Calculations on CsNpTiS4 in P-1 with r2SCAN+rVV10 yield a CBM effective mass of 4.30 m_0.
Calculations on Li$_2$VO$_2$F$_2$ in Cm with r2SCAN+U yield a CBM effective mass of 20.00 m_0.
With DFT (r2SCAN), we obtain for GdPtSb in F$\bar{4}$3m a CBM effective mass of 0.06 m_0.
Calculations on SrCo(PO$_4$)$_2$ in P$\bar{1}$ with r2SCAN+U yield a CBM effective mass of 5.20 m_0.
Calculations on NaSmTe$_2$ in R$\bar{3}$m with r2SCAN+rVV10 yield a CBM effective mass of 0.44 m_0.
Calculations on MgAsSe$_3$ in R$\bar{3}$ with r2SCAN+rVV10 yield a CBM effective mass of 0.63 m_0.
Calculations on K$_3$Pr$_2$HoSe$_6$ in C2/m with r2SCAN+rVV10 yield a CBM effective mass of 0.54 m_0.
With DFT (r2SCAN), we obtain for BaCdAs$_2$O$_7$ in P$\bar{1}$ a CBM effective mass of 0.42 m_0.
With DFT (r2SCAN), we obtain for LiScP$_2$O$_7$ in P2$_1$ a CBM effective mass of 5.60 m_0.
With r2SCAN+rVV10, we obtain for Rb$_2$PdCl$_4$ in P4/mmm a CBM effective mass of 1.30 m_0.
With r2SCAN+rVV10, we obtain for K$_2$NaScBr$_6$ in P2$_1$/c a CBM effective mass of 12.00 m_0.
With DFT (r2SCAN), we obtain for Na$_4$AgTeO$_6$ in C2/c a CBM effective mass of 7.30 m_0.